First-principles data

We ran MACE-MPA-0 (machine-learned potential) on Sr$_{4}$Ni$_{2}$Pt$_{6}$Si$_{7}$Ge (I-42m, tetragonal) and found that its ΔE$_{f}$ is -0.82 eV atom⁻¹.

We ran MACE-MPA-0 (machine-learned potential) on TiTaFeCo (F-43m, cubic) and found that its ΔE$_{f}$ is -0.26 eV atom⁻¹.

When Pd$_{3}$TeSe$_{3}$ (Cm, monoclinic) is calculated with DFT (r2SCAN), the ΔE$_{f}$ is -0.32 eV atom⁻¹.

We ran r2SCAN+SOC on V5Se4 (I4/m) (remark: doubtful: it includes the strain energy of another functional's geometry) and found that its ΔE$_{f}$ is -0.73 eV atom⁻¹.